r2SCAN, with faces that a learned potential relaxed and DFT didn't run on SmF3 [P-3c1] finished: nanoparticle formation energy ΔEf at a size of 5 nm, using slab models relaxed only with a machine-learned interatomic potential = -4.406 eV/atom
r2SCAN, with faces that a learned potential relaxed and DFT didn't run on GdOBr [P6̄m2], face: (0 0 1) finished: nanoparticle formation energy ΔEf at a size of 5 nm, using slab models relaxed only with a machine-learned interatomic potential = -2.831 eV/atom
PBEsol, with faces that a learned potential relaxed and DFT didn't run on TmAlO₃ [P6₃/mmc] finished: nanoparticle formation energy ΔEf at a size of 5 nm, using slab models relaxed only with a machine-learned interatomic potential = -3.258 eV/atom
r2SCAN, with faces that a learned potential relaxed and DFT didn't run on CuScS₂ [P3m1], face: (0 0 1) finished: nanoparticle formation energy ΔEf at a size of 5 nm, using slab models relaxed only with a machine-learned interatomic potential = -1.384 eV/atom
BEEF-vdW, with faces that a learned potential relaxed and DFT didn't run on CsNaBe₂P₂ [P3̄m1], face: (0 0 1) finished: nanoparticle formation energy ΔEf at a size of 5 nm, using slab models relaxed only with a machine-learned interatomic potential = -0.310 eV/atom
r2SCAN, with faces that a learned potential relaxed and DFT didn't run on Sr₂MnIrSi₂ [P4̄m2] finished: nanoparticle formation energy ΔEf at a size of 5 nm, using slab models relaxed only with a machine-learned interatomic potential = -0.442 eV/atom
r2SCAN, with faces that a learned potential relaxed and DFT didn't run on BaGa₂H₂ [P3̄m1], face: (0 0 1) finished: nanoparticle formation energy ΔEf at a size of 5 nm, using slab models relaxed only with a machine-learned interatomic potential = -0.429 eV/atom
r2SCAN, with faces that a learned potential relaxed and DFT didn't run on CaNdNi₂ [P3m1] finished: nanoparticle formation energy ΔEf at a size of 5 nm, using slab models relaxed only with a machine-learned interatomic potential = -0.024 eV/atom
r2SCAN+rVV10, with faces that a learned potential relaxed and DFT didn't run on Y₄C₂PI [R3̄m] finished: nanoparticle formation energy ΔEf at a size of 5 nm, using slab models relaxed only with a machine-learned interatomic potential = -0.910 eV/atom
r2SCAN+rVV10, with faces that a learned potential relaxed and DFT didn't run on ReTeS [F4̄3m] finished: nanoparticle formation energy ΔEf at a size of 5 nm, using slab models relaxed only with a machine-learned interatomic potential = -0.285 eV/atom
r2SCAN, with faces that a learned potential relaxed and DFT didn't run on SrZnOSe [P6₃mc] finished: nanoparticle formation energy ΔEf at a size of 5 nm, using slab models relaxed only with a machine-learned interatomic potential = -1.862 eV/atom
r2SCAN, with faces that a learned potential relaxed and DFT didn't run on La₂SF₄ [R3̄m] finished: nanoparticle formation energy ΔEf at a size of 5 nm, using slab models relaxed only with a machine-learned interatomic potential = -3.951 eV/atom